Calculated properties

| formula | space group | system | method | result |
|---|---|---|---|---|
| Ag₂AuSn | P4/mmm, No. 123 | - | rev-vdW-DF2 | density of states within about 0.4 eV of the Fermi level 0.310 states/eV per atom |
| Ir₄MgY | F4̄3m, No. 216 | neutral Y-on-Ir antisite defect, supercell size: 24 atoms | WC | density of states within about 0.4 eV of the Fermi level 0.732 states/eV per atom |
| Al₅Cr₂Hf | C2/m, No. 12 | neutral Hf-on-Al antisite defect (next to 8 Al and 4 Hf), supercell size: 32 atoms | vdW-DF3-opt2 | density of states within about 0.4 eV of the Fermi level 0.685 states/eV per atom |
| TiAlV2C4 | P-1 | neutral C vacancy (next to 2 Al, 1 Ti and 3 V), 32-atom cell | r2SCAN+rVV10 | density of states within about 0.4 eV of the Fermi level 0.334 states/eV per atom |
| C₂Hf₄N₃Nb | Cm, No. 8 | neutral Hf-site vacancy (site 2 of 4), supercell size: 30 atoms | r²SCAN | density of states within about 0.4 eV of the Fermi level 0.224 states/eV per atom |
| Ca4Cu | P-421c | Zn substituting for Cu, 25% Zn | SCAN+rVV10 | density of states within about 0.4 eV of the Fermi level 0.885 states/eV per atom |
| AgAl₄Pd₃Y₂ | P4̄m2, No. 115 | neutral Pd-site vacancy (4-fold site), supercell size: 30 atoms | HSE06 | density of states within about 0.4 eV of the Fermi level 0.500 states/eV per atom |
| YZrZn4 | F-43m | - | r2SCAN+SOC | density of states within about 0.4 eV of the Fermi level 0.896 states/eV per atom |
| BN₄Zr₅ | I4/m, No. 87 | neutral Zr-site vacancy (next to 1 B and 5 N), supercell size: 30 atoms | LDA | density of states within about 0.4 eV of the Fermi level 0.239 states/eV per atom |
| MgHg4O5 | I4/m | - | optPBE-vdW | density of states within about 0.4 eV of the Fermi level 0.266 states/eV per atom |
| AsSc₂Se | P6₃/mmc, No. 194 | substitutional W on the Sc site, site fraction 1/16 | HSE06 | density of states within about 0.4 eV of the Fermi level 0.295 states/eV per atom |
| MgZr2In | P4/mmm | Sn substituting for In, 1 in 8 | r2SCAN+SOC | density of states within about 0.4 eV of the Fermi level 0.778 states/eV per atom |
| AlOY₃ | Pm3̄m, No. 221 | neutral Al-on-Y antisite defect, supercell size: 40 atoms | r²SCAN | density of states within about 0.4 eV of the Fermi level 0.559 states/eV per atom |
| C₂In₂TiV₃ | P3m1, No. 156 | substitutional Zr on the Ti site, site fraction 1/4 | PBEsol | density of states within about 0.4 eV of the Fermi level 0.612 states/eV per atom |
| Mo₂BC (molybdenum borocarbide) | Cmcm, No. 63 | substitutional Si on the C site, site fraction 1/8 | r2SCAN+rVV10 | density of states within about 0.4 eV of the Fermi level 0.369 states/eV per atom |
| spinel FeO₄V₂ | - | substitutional Al on the Fe site, site fraction 1/4 | v2-sregTM | density of states within about 0.4 eV of the Fermi level 0.606 states/eV per atom; spin polarisation near the Fermi level 96.66 %; net spin moment of the cell 5 μB; largest spin moment on one atom 3.395 μB |